Task: estimate the PBEsol+D3 result for CaAuBiSe3 (No. 11).
Answer: theoretical band gap 0.0 eV

Task: estimate the HSE06 result for the (001) facet of TaNb3O8 (No. 71) (7.0 Å thin film).
Answer: theoretical band gap 0.0 eV

Task: estimate the rVV10 result for Hf3VSe6Te2 (No. 6).
Answer: theoretical band gap 0.0 eV

Task: estimate the HSEsol result for a sheet of InSeF (No. 12) (2L).
Answer: theoretical band gap 2.5 eV

Task: estimate the HSE06 result for SrAu2Ga (No. 194).
Answer: theoretical band gap 0.0 eV

Task: estimate the HISS result for the (11-20) facet of MgHg3SeTe3 (No. 160) (11.3 Å thin film).
Answer: theoretical band gap 1.6 eV

Task: estimate the r²SCAN+D3(BJ)-ATM+SOC result for the (110) facet of Ta4NbMo5 (No. 123) (4.5 Å thin film).
Answer: theoretical band gap 0.0 eV

Task: estimate the PBEsol result for the (110) surface of CaLa4Ag5 (P4/mmm) (5.2 Å film).
Answer: theoretical band gap 0.0 eV

Task: estimate the HSE12 result for the (10-10) facet of HfTiInN (No. 164) (8.2 Å thin film).
Answer: theoretical band gap 0.0 eV

Task: estimate the HSE06 result for Ca2MgV2O8 (No. 166).
Answer: theoretical band gap 5.0 eV

Q: What does HSE06 give for the (001) facet of RhCo3Ni2Al6 (No. 12) (6.1 Å thin film)?
A: The theoretical band gap is 0.0 eV.

Task: estimate the HSE06 result for Nb2WSi3Ge3 (No. 5).
Answer: theoretical band gap 0.0 eV

Task: estimate the r2SCAN result for a sheet of HfZrNbS6 (No. 149) (2L).
Answer: theoretical band gap 0.0 eV

Task: estimate the HSEsol result for the (11-20) facet of Zr2PbC (No. 194) (8.4 Å thin film).
Answer: theoretical band gap 0.0 eV

Task: estimate the HSE03 result for the (100) facet of GaAl4Sb5 (No. 119) (4.4 Å thin film).
Answer: theoretical band gap 1.8 eV
When Al0.8Ga0.2Sb (alloy, F-43m) is measured, the band gap is 1.49 eV (300 K, cast ingot, p-type 8.6e17 to 2.8e18 cm-3, optical).

Q: What does HSE06 give for the (101) surface of RbSrCl2Br (P4/mbm) (9.4 Å film)?
A: The theoretical band gap is 5.4 eV.

Q: What does DD-RSH-CAM give for 2H-SnS2 (No. 164)?
A: The theoretical band gap is 2.7 eV.
Experimentally, SnS2 (P-3m1) has a band gap of 2.22 eV (hexagonal, 300 K).

Q: What does LDA give for the (010) facet of Cd3S2Te (No. 43) (6.4 Å thin film)?
A: The theoretical band gap is 1.6 eV.

Task: estimate the HSE06 result for a (001) film of Rh2B (t ≈ 8 Å, outermost Rh atoms replaced with Au).
Answer: theoretical band gap 0.0 eV

Q: What does PBEsol give for the (100) facet of PbFCl-type NdSF (5.8 Å thin film) (remark: doubtful: the gap is so narrow that the bands may be crossed or inverted)?
A: The theoretical band gap is 0.1 eV.
In experiments on bulk NdSF (tetragonal, PbFCl type, P4/nmm), the optical gap is 2.6 eV (diffuse reflectance).

Task: estimate the HSE06 result for a (001) film of Zr4NbC4 (around 9 Å in thickness, indices relative to the ordered structure's axes, outermost C exchanged for Ge).
Answer: theoretical band gap 0.0 eV

Task: estimate the evGW0@r²SCAN result for ZnInNO (Pmc21).
Answer: theoretical band gap 0.9 eV

Q: What does r2SCAN give for SrAuAg (P-6m2)?
A: The theoretical band gap is 0.0 eV.

Q: What does BEEF-vdW give for Ti5Si (Cmmm)?
A: The theoretical band gap is 0.0 eV.

Q: What does HSE06 give for Pb2Sn2S3Te (Amm2)?
A: The theoretical band gap is 0.6 eV.

Q: What does r2SCAN give for Zr12O3N (No. 149)?
A: The theoretical band gap is 0.0 eV.

Task: estimate the HSE06 result for Co4AgSe8 (No. 216).
Answer: theoretical band gap 0.0 eV

Task: estimate the HSEsol result for a (11-20) film of SrNiSi2 (about 10 Å thick (on the ordered crystal's own axes), with Pt for the outermost Ni).
Answer: theoretical band gap 0.0 eV

Task: estimate the HSE06 result for the (110) facet of NaBa2RuO6 (No. 225) (8.7 Å thin film) (remark: doubtful).
Answer: theoretical band gap 0.5 eV

Q: What does PBEsol give for a (001) film of TaPd2 (about 12 Å thick, with Pt for the outermost Pd)?
A: The theoretical band gap is 0.0 eV.

Q: What does HSEsol give for the (10-10) facet of RuCo3 (No. 164) (6.7 Å thin film)?
A: The theoretical band gap is 0.0 eV.

Task: estimate the HSE12s result for a (110) film of TiPt2Al (t ≈ 8 Å, outermost Al atoms replaced with Sn).
Answer: theoretical band gap 0.0 eV